Calculated properties

Formula, Symmetry, System, experimental value, Functional, Remark, Result
orthorhombic Hf2AlSi2, Immm, -, -, PET-MAD-S 1.6 (machine-learned potential), -, formation enthalpy -0.7 eV/atom
K4GaBr5, I4, +3% biaxial strain in the (001) plane, -, r2SCAN meta-GGA, -, volume 37 Å³ per atom
orthorhombic Hf3B4, Immm, -, -, r2SCAN meta-GGA, -, DOS near E_F (about ±0.2 eV) 0.301 states/eV per atom
A15 V3Sb, Pm-3n, -, -, r2SCAN meta-GGA, without LO-TO splitting, top zone-centre optical mode 278 cm^-1
monoclinic Ba5Te3SSe, Cm, -, -, DFT (PBEsol), without LO-TO splitting, top zone-centre optical mode 165 cm^-1
rhombohedral Sn2GaO, R3m, -, -, r2SCAN meta-GGA, without LO-TO splitting, top zone-centre optical mode 392 cm^-1
argutite (germanium dioxide), -, +1% equibiaxial strain in (110), "unstrained GeO2 (rutile, P42/mnm): band gap = 4.6 eV", HSE06 hybrid DFT, -, theoretical electronic band gap 3.4 eV
rhombohedral InAl2BP4, R3m, -, -, HSE06 hybrid DFT, -, theoretical smallest valence-to-conduction band gap at the same k-point 0.865 eV
orthorhombic Fe5Ga, Cmmm, -, -, HSE06 hybrid DFT, -, net spin moment 2.4 μB/atom
trigonal CsGeP, P3m1, -, -, M06-2X, -, theoretical smallest valence-to-conduction band gap at the same k-point 2.756 eV
orthorhombic K3AgO2, Ibam, -, -, DFT-LDA, -, formation enthalpy -1.2 eV/atom
Mg2HgZnTe3Se, Pm, -, -, DFT (PBEsol), -, formation enthalpy -0.6 eV/atom
monoclinic ScGa2AlO6, C2/m, -, -, MACE-MPA-0+D3(BJ) (machine-learned potential), -, formation enthalpy -2.6 eV/atom
monoclinic LaGaSe2, P2_1, pressure: 4 GPa, -, HSE06 hybrid DFT, -, theoretical smallest valence-to-conduction band gap at the same k-point 1.231 eV
trigonal Ba3CaFeRuO9, P3m1, -, -, SCAN, -, net spin moment 0.4 μB/atom
orthorhombic HfZr2TiN4, Pmmm, -, -, r2SCAN meta-GGA, -, formation enthalpy -2.0 eV/atom